{"compound": "bare ruthenium(0001)", "system": "bis(ethylcyclopentadienyl)ruthenium adsorbed on a full inhibitor layer of hexanethiol (bound by HexSH → C6H13S* + ½ H2; 5.7 per nm²), 1.57 nm² supercell, gas pressure 10 Pa", "method": "transition-state theory on optB88-vdW//r²SCAN+rVV10", "remark": "not checked against measurements; with estimated vibrations", "log10 of the equilibrium fractional coverage by the intact molecule at 250 °C, ignoring reactions": -9.7}
{"compound": "SiOCH, modeled as methylated amorphous SiO2 with 2.8 Si-CH3 and 1.4 OH per nm²", "system": "SiHCl3 adsorbed, 1.45 nm² supercell, gas pressure 10 Pa", "method": "transition-state theory on rev-vdW-DF2//r²SCAN+rVV10", "remark": "not checked against measurements; one patch of a glass that a learned potential made; the slab may have a lower form", "log10 of the equilibrium fractional coverage by the intact molecule at 250 °C, ignoring reactions": -8.3}